1. Hf2C (P-3m1): r²SCAN ΔHf -0.73 eV atom⁻¹
2. Mg2PoI2 (R-3m): HSE06+D3 ΔHf -1.01 eV atom⁻¹
3. BaCu2GeAs (I4mm): LDA ΔHf -0.47 eV atom⁻¹
4. KBaNbO4 (Cm): r²SCAN ΔHf -2.88 eV atom⁻¹
5. NaAlSiO4 (Pna21): r2SCAN+rVV10 ΔHf -3.00 eV atom⁻¹; vs experiment: NaAlSiO4 (nepheline, P63): formation enthalpy -497 kcal/mol, or -3.079 eV/atom (298 K)
6. LiHCl2 (Fdd2): r²SCAN ΔHf -1.27 eV atom⁻¹
7. CsRhS2 (R-3m): r²SCAN ΔHf -0.87 eV atom⁻¹
8. MgMoZn8 (P-3m1): r²SCAN ΔHf -0.02 eV atom⁻¹